Calculated properties

PBE gives Hf2Y (space group R-3m) (on the lattice of Lu2Y) a D(E) averaged from about 0.2 eV below to about 0.2 eV above EF of 1.230 states/eV per atom and a Fermi velocity averaged over the Fermi surface of 2.537 10⁵ m/s.
MACE-MPA-0 (machine-learned potential) gives CdS (space group P63mc) (on the lattice of CdSe) a lowest optical phonon frequency at Γ (imaginary shown as negative) of 46.19 cm^-1.